First-principles data

Task: estimate the r2SCAN result for Au3InO6 in C2/m.
Answer: magnetization M 0.0 μB/atom